Simulation summary

According to GGA-PBEsol, Zr4Ir2Co (space group R-3m) (+2% biaxial strain in the (0001) plane) has a cell length a of 4.626 Å, a unit-cell edge length c of 21.55 Å, a ρ of 10.08 g/cm3, a mean NN distance of 2.710 Å, a shortest Ir–neighbor distance in the first coordination shell of 2.710 Å and a distance from iridium to the furthest atom in its first coordination sphere of 2.837 Å.
At the r2SCAN meta-GGA level, MgIrSn$_2$ (space group Cmcm) (+3% uniaxial strain along [001], other dimensions held) shows a DOS within ~0.2 eV of E$_F$ of 0.268 states/eV per atom, an elastic strain energy of 9.459 meV/atom and a σ$_{uniaxial}$ (tensile > 0) of 4.942 GPa.